Computed values

According to BLYP, MgTa₃B₈ (P6/mmm) has a volume of 9.6 Å³ per atom.